First-principles data

Compound	System	Method	Remark	Result
the reaction Ir(MeCp)(chd)* → Ir(MeCp)* + chd* on Ir(111) precovered with 5.6 NH per nm²	1.61 nm² cell, chd: 1,3-cyclohexadiene	harmonic transition-state theory on r2SCAN+rVV10//rev-vdW-DF2	the same calculation in rev-vdW-DF2 missed its lab check on clean surfaces' barriers; the layer has a lower arrangement that the search missed; the search may have missed a lower arrangement of the layer; a lower path, on which other bonds change too, may exist; DFT didn't follow the whole path; may be too fast, as any rise to the separated fragments isn't counted	decadic logarithm of the forward rate coefficient in s⁻¹ at 200 °C -6.9; decadic logarithm of the forward rate coefficient in s⁻¹ at 300 °C -3.3; decadic logarithm of the forward rate coefficient in s⁻¹ at 400 °C -0.8; base-10 logarithm of the reaction probability per incident gas molecule at 300 °C, if not blocked by the layer -11.0
CH3OH* → CH2OH* + H* on Mo(110) already carrying 3.6 × 10¹⁴ PF3/cm²	supercell area of 1.12 nm²	harmonic transition-state theory on r2SCAN+rVV10//rev-vdW-DF2	the same calculation in rev-vdW-DF2 missed its lab check on clean surfaces' barriers	decadic logarithm of the forward rate coefficient in s⁻¹ at 200 °C 5.1; decadic logarithm of the forward rate coefficient in s⁻¹ at 300 °C 6.4; decadic logarithm of the forward rate coefficient in s⁻¹ at 400 °C 7.3; log₁₀(k_−1/s⁻¹), reverse step, per site with θ = 1 for each reacting adsorbate, T = 300 °C 1.5
NH* → H* + N* on NH-precovered Ru(10-15) (8.9 NH/nm²)	supercell area of 1.35 nm²	harmonic transition-state theory on r2SCAN+rVV10//rev-vdW-DF2	the same calculation in rev-vdW-DF2 missed its lab check on clean surfaces' barriers; the layer rearranges into a higher form than its reference, and a lower one may exist	decadic logarithm of the forward rate coefficient in s⁻¹ at 200 °C 5.1; decadic logarithm of the forward rate coefficient in s⁻¹ at 300 °C 6.5; decadic logarithm of the forward rate coefficient in s⁻¹ at 400 °C 7.5; log₁₀(k_−1/s⁻¹), reverse step, per site with θ = 1 for each reacting adsorbate, T = 300 °C 5.1
the reaction Rh(acac)(cod)* → Rh(acac)* + cod* on Rh(111) precovered with 11.4 Al per nm²	1.57 nm² cell, acac: acetylacetonate, cod: 1,5-cyclooctadiene	harmonic transition-state theory on RPBE//rev-vdW-DF2	a bond is so stretched that an adsorbate may be little more than its pieces; the layer has a lower arrangement that the search missed; the barrier may be far too high, as the path may not begin at the reactant's lowest pose; the saddle has no imaginary mode on a rigid slab; the surface itself rearranges; the search may have missed a lower arrangement of the layer; may be too fast, as any rise to the separated fragments isn't counted	decadic logarithm of the forward rate coefficient in s⁻¹ at 200 °C 6.4; decadic logarithm of the forward rate coefficient in s⁻¹ at 300 °C 7.8; decadic logarithm of the forward rate coefficient in s⁻¹ at 400 °C 8.8